{"compound": "β-phase Si3N4 (0001) surface with areal densities of 6.0 OH/nm² and 6.0 NH/nm²", "system": "band of the antisymmetric deformation of CH3 bonded to Si (6 modes per cell) at the reacting site after the step O-H* + SiMe3(NMe2) → O-SiMe3* + HNMe2, 1.5 nm² cell", "method": "r2SCAN+rVV10", "remark": "not checked against measurements; the product may have lower forms", "infrared intensity I⊥ (per cell, field perpendicular to the surface plane) [km/mol]": 12}
{"compound": "a-InGaZnO4 (6.9 OH/nm²)", "system": "band of the skeletal bend at O bonded to Al, C and Ga (mixed with the Al-O stretch of O bonded to Al, C and Ga; one mode per cell) at the reacting site before the step O-AlMe(OiPr)* + H2O → O-Al(OH)(OiPr)* + CH4 (earlier: AlMe2(OiPr) monomer binds at O-H and loses Me as CH4), 1.2 nm² cell", "method": "GGA-PBEsol", "remark": "not checked against measurements; one small patch, and a learned potential made the glass", "infrared intensity I⊥ (per cell, field perpendicular to the surface plane) [km/mol]": 0.0}
{"compound": "α-cristobalite SiO2(101) with 4.9 single silanols per nm²", "system": "band of the O-H stretch of weakly hydrogen-bonded OH bonded to Si (2 modes per cell) at the reacting site before the step O-HfCl3* + N2H4 → O-HfCl2(NHNH2)* + HCl (earlier: HfCl4 binds at O-H and loses Cl as HCl), 1.6 nm² cell", "method": "r2SCAN+rVV10", "remark": "not checked against measurements", "infrared intensity I⊥ (per cell, field perpendicular to the surface plane) [km/mol]": 82}
{"compound": "bare Al(111)", "system": "band of the bend of CH bonded to two C and Ru (mixed with the C-C stretch of CH bonded to two C and Ru; the 4th highest in wavenumber of 6 such; 2 modes per cell) at the reacting site after the step RuCp2 → Ru(C5H5)* + C5H5*, 1.1 nm² cell", "method": "rev-vdW-DF2", "remark": "not checked against measurements; the product may have lower forms", "infrared intensity I⊥ (per cell, field perpendicular to the surface plane) [km/mol]": 0.1}
{"compound": "HfO2(-111) (monoclinic, hydroxylated, terminal OH 2.3/nm², bridging OH 2.3/nm²)", "system": "band of the Hf-O stretch of OH bonded to Hf (one mode per cell) at the reacting site before the step O-H* + TiCl4 → O-TiCl3* + HCl, 1.3 nm² cell", "method": "r2SCAN+rVV10", "remark": "not checked against measurements; less sure, as it couples to atoms that were held", "infrared intensity I⊥ (per cell, field perpendicular to the surface plane) [km/mol]": 27}
{"compound": "2×1-reconstructed (100) face of silicon with one hydrogen atom chemisorbed on every dimer atom", "system": "band of the bend of SiH bonded to three Si (6 modes per cell) at the reacting site before the step Si-H* + Hf(NEt2)4 → Si-Hf(NEt2)3* + HNEt2, 1.2 nm² cell", "method": "r2SCAN+rVV10", "remark": "not checked against measurements", "infrared intensity I⊥ (per cell, field perpendicular to the surface plane) [km/mol]": 0.6}
{"compound": "clean Ru(0001)", "system": "band of the symmetric C-H stretch of CH3 bonded to C (2 modes per cell) at the reacting site after the step ZnEt2 → ZnEt* + Et*, 1.0 nm² cell", "method": "GGA-PBEsol", "remark": "not checked against measurements; the product may have lower forms", "infrared intensity I⊥ (per cell, field perpendicular to the surface plane) [km/mol]": 20}
{"compound": "clean Si0.75Ge0.25(001)(2×1)", "system": "band of the Si-P stretch of PH2 bonded to Si (mixed with the motion of the slab's own bonds; one mode per cell) at the reacting site after the step PH3(g) → PH2* + H* (at the two atoms of one dimer (bare Si and bare Si)), 2.4 nm² cell", "method": "GGA-PBEsol", "remark": "not checked against measurements; the product may have lower forms", "infrared intensity I⊥ (per cell, field perpendicular to the surface plane) [km/mol]": 2.3}
{"compound": "hydroxylated α-Al2O3(0001) surface with 15.3 bridging OH groups per nm²", "system": "band of the O-H stretch of hydrogen-bonded OH bonded to two Al (2 modes per cell) at the reacting site after the step O-SiMe3* + TiCl4 → O-TiCl3* + SiMe3Cl (earlier: SiMe3(NMe2) binds at O-H and loses NMe2 as HNMe2), 1.4 nm² cell", "method": "GGA-PBEsol", "remark": "not checked against measurements; the product may have lower forms", "infrared intensity I⊥ (per cell, field perpendicular to the surface plane) [km/mol]": 100}
{"compound": "clean Si0.25Ge0.75(001)(2×1)", "system": "band of the antisymmetric Si-H stretch of SiH2 bonded to two Si (one mode per cell) at the reacting site after the step Si2H6(g) → Si2H5* + H* (at the two atoms of one dimer (bare Si and bare Si)), 2.5 nm² cell", "method": "rev-vdW-DF2", "remark": "not checked against measurements; the product may have lower forms", "infrared intensity I⊥ (per cell, field perpendicular to the surface plane) [km/mol]": 0.1}
{"compound": "OH/4H-SiC(0001) (1 ML, Si on-top sites)", "system": "band of the O-H stretch of hydrogen-bonded OH bonded to Hf and Si (one mode per cell) at the reacting site after the step O-H* + HfCl4 → O-HfCl3* + HCl, 1.0 nm² cell", "method": "r2SCAN+rVV10", "remark": "not checked against measurements; an idealized termination; the product may have lower forms", "infrared intensity I⊥ (per cell, field perpendicular to the surface plane) [km/mol]": 17}
{"compound": "clean Ir(111)", "system": "band of the C-H stretch of CH3 bonded to N (the higher in wavenumber of 2 such; 2 modes per cell) at the reacting site after the step SiMe3* → SiMe2* + Me* (earlier: SiMe3(NMe2) dissociates at its bond to NMe2), 1.0 nm² cell", "method": "rev-vdW-DF2", "remark": "not checked against measurements; the product may have lower forms", "infrared intensity I⊥ (per cell, field perpendicular to the surface plane) [km/mol]": 24}
{"compound": "clean Rh(111)", "system": "band of the C-C stretch of CH bonded to two C and Co (mixed with the bend of CH bonded to two C and Co; the higher in wavenumber of 2 such; 2 modes per cell) at the reacting site after the step CoCp(CO)2 → Co(C5H5)(CO)* + CO*, 1.0 nm² cell", "method": "rev-vdW-DF2", "remark": "not checked against measurements; the product may have lower forms", "infrared intensity I⊥ (per cell, field perpendicular to the surface plane) [km/mol]": 0.0}
{"compound": "clean Cu(111)", "system": "band of the bend of NH bonded to C and two Cu (mixed with the skeletal bend at CH bonded to two C; skeletal bend at C bonded to two C and N; the 4th highest in wavenumber of 4 such; one mode per cell) at the reacting site after the step aniline → NHPh* + H* (aniline dissociates at a bond to H), 0.9 nm² cell", "method": "GGA-PBEsol", "remark": "not checked against measurements; the product may have lower forms", "infrared intensity I⊥ (per cell, field perpendicular to the surface plane) [km/mol]": 0.3}
{"compound": "clean W(110)", "system": "band of the in-plane vibration of H bonded to three W (mixed with the up-and-down vibration of H bonded to three W; the higher in wavenumber of 2 such; 2 modes per cell) at the reacting site after the step H2 → H* + H* (H2 dissociates at a bond to H), 1.1 nm² cell", "method": "GGA-PBEsol", "remark": "not checked against measurements; the product may have lower forms", "infrared intensity I⊥ (per cell, field perpendicular to the surface plane) [km/mol]": 0.0}
{"compound": "clean Mo(110)", "system": "band of the symmetric C-H stretch of CH2 bonded to C and Ru (mixed with the antisymmetric C-H stretch of CH3 bonded to C; 2 modes per cell) at the reacting site after the step Ru(dmbd)(CO)3 → Ru(dmbd)(CO)2* + CO* (dmbd = 2,3-dimethylbutadiene), 1.1 nm² cell", "method": "rev-vdW-DF2", "remark": "not checked against measurements; the product may have lower forms", "infrared intensity I⊥ (per cell, field perpendicular to the surface plane) [km/mol]": 3.3}